* wurtzite GaN in No. 186, B–Mn defect pair (B_{Ga}–Mn_{Ga}), charge +1, spin 3/2, about C1 symmetry, nucleus: Mn with 4 N at 1.87 to 1.94 Å, part of the defect and with the most spin: HSE06 (remark: transition-metal guests' couplings missed their lab check; the orbital term is left out, and may be large) principal ⁵⁵Mn hyperfine value (smallest in size) -46.3 MHz, principal ⁵⁵Mn hyperfine value (middle in size) -68.2 MHz, principal ⁵⁵Mn hyperfine value (largest in size) -128 MHz, core-polarization part of the isotropic ⁵⁵Mn hyperfine coupling -261 MHz
* alpha-Al₂O₃ in No. 167, Al-site Mn, charge 0, spin 2, about C1 symmetry, nucleus: Mn with 6 O at 1.88 to 2.08 Å, part of the defect and with the most spin: HSE06 (remark: transition-metal guests' couplings missed their lab check; the orbital term is left out, and may be large) principal ⁵⁵Mn hyperfine value (smallest in size) -104 MHz, principal ⁵⁵Mn hyperfine value (middle in size) -115 MHz, principal ⁵⁵Mn hyperfine value (largest in size) -213 MHz, core-polarization part of the isotropic ⁵⁵Mn hyperfine coupling -240 MHz